Calculated properties

Calculations on Cd1 Ge1 O6 Si1 Zn1 (R3) with PBE yield a formation energy from the elements of -1.64 eV per atom.

Calculations on S5 Sb4 Se1 (Cm) with PET-OMAD-S+D3(BJ) (machine-learned potential) yield a formation energy from the elements of -0.35 eV per atom.

Calculations on Hg2 Mg1 S4 Zn1 (Pmm2) with PBEsol yield a formation energy from the elements of -0.63 eV per atom.

Calculations on a two-dimensional structure of Bi2 Te3 (R-3m) (1 layer) with MACE-MPA-0+D3(BJ) (machine-learned potential) yield a formation energy from the elements of -0.15 eV per atom.

Calculations on Te1 Zn1 with rev-vdW-DF2 yield a formation energy from the elements of -0.42 eV per atom. In experiments on it, the formation enthalpy is -28.1 kcal/mol (298 K).

Calculations on C1 Cr2 N1 (P-3m1) with PBE yield a formation energy from the elements of -0.17 eV per atom.

With PBEsol, we obtain for a two-dimensional structure of Mo2 Te6 W1 a formation energy from the elements of -0.21 eV per atom.

With r2SCAN+D3(BJ), we obtain for Ga8TeSSe6 (Cm) a formation energy from the elements of -0.65 eV per atom.